Simulation summary

Calculations on the reaction SiHCl3(g) → SiCl3* + H* (dissociative adsorption) at neighbouring atoms of two dimers in one row (bare Si and bare Si) on clean Si(001)-(2×1) (2.36 nm² slab cell) with r2SCAN+rVV10 (remark: the path was followed in a higher electronic state) yield a bond distance of the new Si-Si bond in the product state of 2.32 Å and a d(H-Si) of the new bond, product of 1.49 Å.